Computed values

Compound & Theory & Remark & Result & expt. \\
\hline
LiNbO2(0001) on a WSe2(0001) substrate & r2SCAN+rVV10 & - & work of separation 0.548 J/m²; shortest distance across 2.82 Å; interface dipole -2.39 eV & - \\
ScB2(10-11) on a CaCd2As2(0001) substrate & r2SCAN+rVV10 & this method failed a lab check: work of separation & work of separation 1.43 J/m² & - \\
BiTaO4(010) on a MoSe2(0001) substrate & r2SCAN+rVV10 & - & work of separation 0.266 J/m²; shortest distance across 3.48 Å; interface dipole -0.0719 eV & - \\
P213 RuSi(100) on Fd-3m Ge(111) & r2SCAN+rVV10 & - & work of separation 2.45 J/m²; shortest distance across 2.39 Å; interface dipole 0.355 eV & - \\
ThOS(001) on a CdBr2(0001) [4H polytype] substrate & r2SCAN+rVV10 & - & work of separation 0.219 J/m²; shortest distance across 3.53 Å; interface dipole 0.296 eV & - \\
Al(111) on a Zr9S2(001) substrate, lattice match 4 & r2SCAN+rVV10 & - & work of separation 3.30 J/m²; shortest distance across 2.66 Å; contact potential 0.457 eV & - \\
SnO(001) on a SnSb2Te4(0001) substrate & r2SCAN+rVV10 & - & work of separation 0.287 J/m²; shortest distance across 3.95 Å; interface dipole -0.276 eV & - \\
NaMgAs(001) on a SrTiO3(100) substrate & r2SCAN+rVV10 & - & work of separation 0.788 J/m²; shortest distance across 2.33 Å; interface dipole -0.802 eV & - \\
Fm-3m Au(100) on I4/mmm Ba2PbO4(001) & r2SCAN+rVV10 & this method failed a lab check: work of separation & work of separation 0.833 J/m² & - \\
W2C(101) on an Y2SiO5(10-1) substrate & r2SCAN+rVV10 & this method failed a lab check: work of separation & work of separation 2.17 J/m² & - \\
WS2(0001) on a trigonal Si3N4(10-10) substrate & r2SCAN+rVV10 & - & work of separation 0.632 J/m²; shortest distance across 2.35 Å; interface dipole -1.00 eV & - \\
I4/mmm In(101) on Fm-3m Rh2P(111) & r2SCAN+rVV10 & - & work of separation 2.08 J/m²; shortest distance across 2.65 Å; contact potential -0.725 eV & - \\
Li(110) on a MoP2(111) substrate, lattice match 4 & r2SCAN+rVV10 & - & work of separation 2.09 J/m²; shortest distance across 2.37 Å; contact potential -1.59 eV & - \\
MgB9N(0001) on a CdTe(111)B substrate & r2SCAN+rVV10 & - & work of separation 1.02 J/m²; shortest distance across 2.34 Å; interface dipole -0.622 eV & - \\
ZnSiAs2(101) on a BaSnO3(110) substrate, lattice match 2 & r2SCAN+rVV10 & - & work of separation 1.02 J/m²; shortest distance across 1.69 Å; interface dipole 0.653 eV & - \\
Cu(111) on C-ended WC(0001) (tungsten carbide structure) & r2SCAN+rVV10 & - & work of separation 4.48 J/m²; work of adhesion (at most twice the metal's surface energy) 3.71 J/m²; contact angle 0 degrees; spacing 1.50 Å & Cu on WC: work of adhesion 2.5 J/m² (1373 K, liquid metal, nonreactive, contact angle) \\
Au(001) bonded to Al2O3(11−20) (corundum structure) & r2SCAN+rVV10 & this method failed a lab check: a work of adhesion's change between two substrates & work of separation 0.800 J/m²; work of adhesion (at most twice the metal's surface energy) 0.801 J/m²; contact angle 115 degrees & Au on Al2O3 (α): work of adhesion 0.53 J/m² (solid metal, hydrogen atmosphere, high temperature, contact angle) \\
Hf3Te2(001) on an Ir(100) substrate & r2SCAN+rVV10 & - & work of separation 2.02 J/m²; shortest distance across 2.59 Å; contact potential -1.53 eV & - \\
Rb2TeCl6(111) on a Sb2TeSe2(0001) substrate & r2SCAN+rVV10 & - & work of separation 0.226 J/m²; shortest distance across 3.67 Å & - \\
PdGe(111) on a Sn(101) substrate, lattice match 2 & r2SCAN+rVV10 & - & work of separation 1.88 J/m²; shortest distance across 2.62 Å; contact potential 0.403 eV & - \\
Cr(100) on a Hf3Te2(001) substrate & r2SCAN+rVV10 & - & work of separation 1.19 J/m²; shortest distance across 2.68 Å; contact potential -0.255 eV & - \\
Zn(0001) on a FeBO3(0001) substrate & r2SCAN+rVV10 & this method failed a lab check: work of separation & work of separation 0.864 J/m² & - \\
Mg(10-10) on a Nb3Ge(100) substrate, lattice match 2 & r2SCAN+rVV10 & - & work of separation 2.58 J/m²; shortest distance across 2.56 Å; contact potential -0.322 eV & - \\
NaRhO2(10-14) on a CdGeAs2(101) substrate, lattice match 2 & r2SCAN+rVV10 & - & work of separation 0.632 J/m²; shortest distance across 2.25 Å; interface dipole -0.417 eV & - \\